{"formula": "Al2PSb", "sg": "I-42d, tetragonal", "case": "(110)-oriented surface, 6.2 Å thin film", "xc": "r²SCAN+D3(BJ)", "ionization energy [eV]": 5.35}
{"formula": "La2AsBi", "sg": "R-3m, rhombohedral", "case": "(11-20)-oriented surface, 8.9 Å thin film", "xc": "BEEF-vdW", "ionization energy [eV]": 3.76}
{"formula": "CdMg5S6", "sg": "C2/m, monoclinic", "case": "(010)-oriented surface, 11.1 Å thin film", "xc": "HSE12", "ionization energy [eV]": 5.77}
{"formula": "CdHg4S5", "sg": "Cm", "case": "(010) surface, 4.2 Å film", "xc": "HSE", "ionization energy [eV]": 6.13}
{"formula": "PbMn2Cl6", "sg": "P-31m", "case": "(11-20) surface, 9.7 Å film", "xc": "GGA-PBEsol", "ionization energy [eV]": 5.77}
{"formula": "MgMnBi2S4Br2", "sg": "C2/m", "case": "(010) surface, 7.8 Å film", "xc": "r²SCAN", "remark": "not the ground state", "ionization energy [eV]": 5.64}
{"formula": "In2BiSbTe6", "sg": "Pm, monoclinic", "case": "nanosheet, 2L", "xc": "r²SCAN+D3(BJ)", "remark": "doubtful", "ionization energy [eV]": 4.78}
{"formula": "MnNaRb2O4", "sg": "P21/m, monoclinic", "case": "(010)-oriented surface, 5.9 Å thin film", "xc": "r²SCAN", "ionization energy [eV]": 3.51}
{"formula": "Na2Cu2ZrS4", "sg": "C2/m", "case": "(001) surface, 13.0 Å film", "xc": "HSE12s", "ionization energy [eV]": 3.36}
{"formula": "RhBiBr6", "sg": "C2, monoclinic", "case": "nanosheet, 2L", "xc": "HISS", "ionization energy [eV]": 7.58}
{"formula": "Mg2SrF6", "sg": "P-31m, trigonal", "case": "(11-20)-oriented surface, 5.2 Å thin film", "xc": "HSEsol", "ionization energy [eV]": 10.01}
{"formula": "delafossite CuAlO2", "sg": "R-3m", "case": "(11-20) surface, 7.1 Å film", "xc": "HSE", "ionization energy [eV]": 5.32}
{"formula": "GeSiO4", "sg": "P-421m", "case": "(001) surface, 11.2 Å film", "xc": "GGA-PBEsol", "ionization energy [eV]": 6.41}
{"formula": "ZnCa5O6", "sg": "C2/m, monoclinic", "case": "(010)-oriented surface, 10.0 Å thin film", "xc": "HISS", "ionization energy [eV]": 4.67}
{"formula": "TiAl2SrO6", "sg": "C2/c, monoclinic", "case": "(100)-oriented surface, 7.8 Å thin film", "xc": "LDA", "ionization energy [eV]": 7.23}
{"formula": "CdCu2SiSe3Te", "sg": "Cm, monoclinic", "case": "(010)-oriented surface, 12.3 Å thin film", "xc": "HSEsol", "ionization energy [eV]": 6.01}
{"formula": "Sc2S3", "sg": "Fddd, orthorhombic", "case": "(010)-oriented surface, 10.3 Å thin film", "xc": "LDA", "ionization energy [eV]": 5.83}
{"formula": "PbTe2", "sg": "Pa-3, cubic", "case": "(001)-oriented surface, 7.6 Å thin film", "xc": "r²SCAN", "ionization energy [eV]": 4.53}
{"formula": "Mo3W2S4Se6", "sg": "Cm, monoclinic", "case": "nanosheet, 2L", "xc": "r²SCAN+D3(BJ)-ATM", "remark": "doubtful", "ionization energy [eV]": 5.32}
{"formula": "AlInS2", "sg": "Ima2, orthorhombic", "case": "(010)-oriented surface, 18.0 Å thin film", "xc": "GGA-PBEsol", "ionization energy [eV]": 5.07}
{"formula": "LiInI4O12", "case": "sheet", "xc": "LDA", "ionization energy [eV]": 7.26}
{"formula": "Ga2In3P2Sb3", "sg": "R3m, rhombohedral", "case": "(11-20)-oriented surface, 6.5 Å thin film", "xc": "r²SCAN+D4", "ionization energy [eV]": 5.05}
{"formula": "Al3InAsSb3", "sg": "Cm, monoclinic", "case": "(010)-oriented surface, 10.8 Å thin film", "xc": "LDA", "ionization energy [eV]": 5.03}
{"formula": "AuCs2Br7", "sg": "I4/mmm, tetragonal", "case": "(100)-oriented surface, 15.9 Å thin film", "xc": "sX-LDA", "ionization energy [eV]": 7.15}